DFT (r2SCAN) run on Ti5Nb5As6 (Amm2) finished: optical reflectivity R at 450 nm = 53 %, optical reflectivity R at 550 nm = 57 %, optical reflectivity R at 633 nm = 58 %, optical reflectivity R at 650 nm = 59 %
DFT (r2SCAN) run on Mg5RhAg (P4/mmm) (remark: metallic, and in good metals electrons carry most of the heat) finished: Pugh's ratio B/G = 2.39, compressional wave velocity = 4.84 km s⁻¹, shear sound velocity = 2.51 km s⁻¹, average elastic wave velocity vm = 2.80 km s⁻¹, θ_Debye = 310 K, minimum phonon thermal conductivity = 0.75 W/m-K
r2SCAN shifted to the HSE06 gap run on RbCd(CO3)F (P-6m2) finished: static index of refraction (electronic only) = 1.63, electronic contribution to the dielectric constant = 2.67, refractive index at 589 nm = 1.65, optical anisotropy Δn in the long-wavelength limit = 0.122, double refraction for 589 nm light = 0.131, constringence = 50
DFT (r2SCAN) run on RuLuNaH6 (F-43m, cubic) finished: electric field gradient Vzz at Na = 0.00 ×10²¹ V/m², electric field gradient Vzz at Lu = 0.00 ×10²¹ V/m², electric field gradient Vzz at Ru = 0.00 ×10²¹ V/m², electric field gradient Vzz at H = 0.89 ×10²¹ V/m², electric field gradient asymmetry η at the hydrogen nucleus = 0.24, H quadrupolar coupling magnitude = 0.061 MHz
DFT (r2SCAN) run on Ru2ThB2 (Fddd, orthorhombic) finished: electric field gradient Vzz at Th = 10.9 ×10²¹ V/m², electric field gradient asymmetry η at the thorium nucleus = 0.32, Th quadrupolar coupling magnitude = 817 MHz, highest-frequency Th NQR line = 240 MHz, electric field gradient Vzz at Ru = 11.8 ×10²¹ V/m², electric field gradient asymmetry η at the ruthenium nucleus = 0.28
r2SCAN+U+rVV10 run on MnKICl2 (P2_1/m, monoclinic) finished: electron effective mass m* = 7.30 m₀
r2SCAN+rVV10 run on Th2TlK3S6 (C2/m, monoclinic) finished: K 3p orbital occupancy per atom = 6.0, normalized first moment of the occupied K 3p projected density of states about the VBM = -13.56 eV, Tl 6s orbital occupancy per atom = 1.9, normalized first moment of the occupied Tl 6s projected density of states about the VBM = -3.79 eV, Tl 6p orbital occupancy per atom = 1.0, Th 6d orbital occupancy per atom = 2.2
DFT (r2SCAN) run on GaZn4Au3Sr2 (P-4m2, tetragonal) finished: average Bader charge of Sr = 1.44 e, average Bader charge of Au = -1.10 e, average Bader charge of Zn = 0.15 e, average Bader charge of Ga = -0.20 e
DFT (r2SCAN) run on Li3Sc3TiS8 (R-3m) finished: electron effective mass m* = 1.30 m₀
DFT (r2SCAN) run on AuSc3N (Imma, orthorhombic) finished: Sc 3d orbital occupancy per atom = 1.8, occupied Sc 3d band center relative to the Fermi level = -2.07 eV, Au 5d orbital occupancy per atom = 9.5, occupied Au 5d band center relative to the Fermi level = -4.89 eV, N 2p orbital occupancy per atom = 4.3, occupied N 2p band center relative to the Fermi level = -3.98 eV
r2SCAN+rVV10 run on Cs8H5F3 (R-3m, rhombohedral) finished: nearest-neighbour Cs–F distance = 3.00 Å, nearest-neighbour Cs–H distance = 3.07 Å
DFT (r2SCAN) run on BaHfP2O8 (C2/m, monoclinic) finished: stiffness coefficient c44 = 45.7 GPa, stiffness coefficient c55 = 31.1 GPa, stiffness coefficient c66 = 44.0 GPa, stiffness coefficient c15 = -13.6 GPa, stiffness coefficient c25 = -17.7 GPa, stiffness coefficient c35 = -6.4 GPa
r2SCAN+rVV10 run on Bi2InZnBa (C2/m, monoclinic) finished: bare conduction-electron plasma energy Ep = 2.96 eV, smallest principal Drude plasma energy ħω_p = 1.10 eV, lowest plasmon frequency = 10.51 eV, opaque-surface solar absorptance α_sol = 47 %, T_vis of a 10 nm film = 23 %, energy width ΔE of the hyperbolic window = 0.19 eV
DFT (r2SCAN) run on SnVSb (Fddd, orthorhombic) finished: average Bader charge of V = 0.72 e, average Bader charge of Sn = -0.24 e, average Bader charge of Sb = -0.48 e
DFT (r2SCAN) run on Sn3Au3K (Pmmn, orthorhombic) finished: electric field gradient Vzz at K = -0.26 ×10²¹ V/m², electric field gradient asymmetry η at the potassium nucleus = 0.29, K quadrupolar coupling magnitude = 0.373 MHz, highest-frequency K NQR line = 0.189 MHz
DFT (r2SCAN) run on OsUBa2O8 (P-1, triclinic) finished: formation energy per atom = -2.61 eV per atom
DFT (r2SCAN) run on MgPd2Bi (P4/mmm) finished: mean atomic volume = 18.4 Å3/atom
DFT (r2SCAN) run on epsilon-HfH2 (I4/mmm, tetragonal) finished: average Bader charge of Hf = 1.60 e, average Bader charge of H = -0.80 e
DFT (r2SCAN) run on In2Zn2ScLa (P3m1, trigonal) finished: interband part of Im ε(ω) at a photon energy of 3 eV = 14, interband part of Im ε(ω) at a photon energy of 5 eV = 11
DFT (r2SCAN) run on Al5CuNi4 (P4/mmm, tetragonal) finished: N_3d(EF) of Ni in states/(eV·Ni atom) = 0.43, N_3d(EF) of Cu in states/(eV·Cu atom) = 0.060, N_3p(EF) of Al in states/(eV·Al atom) = 0.23
DFT (r2SCAN) run on AgCu4Tm (F-43m, cubic) finished: electric field gradient Vzz at Tm = 0.00 ×10²¹ V/m², electric field gradient Vzz at Cu = -4.07 ×10²¹ V/m², electric field gradient asymmetry η at the copper nucleus = 0.00, Cu quadrupolar coupling magnitude = 21.6 MHz, highest-frequency Cu NQR line = 10.8 MHz, electric field gradient Vzz at Ag = 0.00 ×10²¹ V/m²
r2SCAN+rVV10 run on NpRhRbS3 (P2_1/m, monoclinic) finished: electronic density of states at the Fermi level N(EF) = 0.43 per eV per atom
r2SCAN+U run on YCeBa2O5 (Cmc2_1, orthorhombic) finished: mean Bader basin volume V_Bader of Ba = 24.0 Å³, mean Bader basin volume V_Bader of Ce = 19.2 Å³, mean Bader basin volume V_Bader of Y = 13.1 Å³, mean Bader basin volume V_Bader of O = 16.0 Å³
DFT (r2SCAN) run on Zn6Au2Mn (C2/m, monoclinic) finished: electronic density of states N(EF) with SO coupling = 0.30 per eV per atom
DFT (r2SCAN) run on Zn3Ir2 (C2/m, monoclinic) finished: mean atomic volume = 13.9 Å3/atom
r2SCAN+U run on FeV2O6 (C2/c) finished: compression modulus = 62 GPa
r2SCAN+rVV10 run on ZnSnGe2Cl8 (P-1) finished: mean atomic volume = 26.0 Å3/atom
DFT (r2SCAN) run on Ti4VBi2 (I4/mcm) finished: avg. Im ε_inter for λ from 800 to 2500 nm = 28
r2SCAN+U shifted to the HSE06 gap run on GaMnBr2F (P4/mmm, tetragonal) finished: static index of refraction (electronic only) = 2.13, electronic contribution to the dielectric constant = 4.52, refractive index at 589 nm = 2.24, optical anisotropy Δn in the long-wavelength limit = 0.089, double refraction for 589 nm light = 0.091, direct absorption edge (α = 1 μm⁻¹) = 3.20 eV
r2SCAN+rVV10 run on C14H20N2NiO8S2 (P-1, triclinic) finished: nearest-neighbour N–Ni distance = 2.04 Å
DFT (r2SCAN) run on Zn3Mg2La (P6/mmm, hexagonal) finished: average Bader charge of La = 1.20 e, average Bader charge of Mg = 1.44 e, average Bader charge of Zn = -1.36 e
DFT (r2SCAN) run on ZnAg2Pd5 (I4/mmm, tetragonal) finished: mean Bader basin volume V_Bader of Pd = 16.0 Å³, mean Bader basin volume V_Bader of Ag = 15.1 Å³, mean Bader basin volume V_Bader of Zn = 12.0 Å³